monoclinic HfF4: calculated and measured properties

Density: calculated: r²SCAN 7.02 g/cm³ | lab: 7.13 g/cm³ (monoclinic)
Formation energy: calculated: r²SCAN -4.07 eV/atom | lab: -461.4 kcal/mol, or -4.002 eV/atom (formation enthalpy, monoclinic, 298 K)
Cohesive energy: calculated: r²SCAN 6.05 eV/atom | lab: 5.97 eV per atom (heats of formation)